Q: What does LAK on r²SCAN geometries give for Zn2SnO4 (P4122) with Ti on 6.25% of the Zn sites (1.5×10²¹ cm⁻³) (periodic array of neutral dopants, site beside 6 O, at the undoped r2SCAN lattice, site symmetry 2, no spin-orbit coupling) (remark: the same calculation in HSE06 missed its lab check)?
A: The optical effective mass of the electrons is 0.491 m_e and the unscreened plasma energy is 2.08 eV.